Computed values

Ca2H3I (P-3m1, trigonal) by diffusion Monte Carlo on cohesion (with LDA's fixed nodes) => DMC cohesive energy 2.97 eV atom⁻¹
SrAlSiN3 (Cc, monoclinic) by diffusion Monte Carlo on cohesion (with LDA's fixed nodes) => DMC cohesive energy 5.52 eV atom⁻¹
Y4MgS7 (Cm, monoclinic) by diffusion Monte Carlo on cohesion (with LDA's fixed nodes) => DMC cohesive energy 5.54 eV atom⁻¹
Ca2SCl2 (P-3m1, trigonal) by diffusion Monte Carlo on cohesion (with LDA's fixed nodes) => DMC cohesive energy 4.49 eV atom⁻¹